crystal	space group	system	theory	remark	result
α-quartz SiO2	P3221	Ge on Si's site next to interstitial K, charge 0, spin 1/2, about C1 symmetry	DD-PBE0 on HSE06 geometries	this charge is never the stable one	net spin on all the Ge atoms 0.52 electrons; net spin on all the K atoms 0.00 electrons; net spin on all the O atoms 0.47 electrons; net spin on all the Si atoms 0.01 electrons
rutile GeO2	P42/mnm	Y on Ge's site, charge 0, spin 1/2, about Cs symmetry	DD-PBE0 on HSE06 geometries	-	net spin on all the Ge atoms -0.02 electrons; net spin on all the O atoms 1.03 electrons; net spin on all the Y atoms -0.01 electrons
zinc-blende SiGe	-	Sb$_{Si}$–P$_{Ge}$ center, ordered alloy, spin-1/2 defect with charge +1, symmetry close to C_3v	DD-PBE0 on HSE06 geometries	-	net spin on all the Ge atoms 0.31 electrons; net spin on all the P atoms 0.23 electrons; net spin on all the Sb atoms 0.20 electrons; net spin on all the Si atoms 0.26 electrons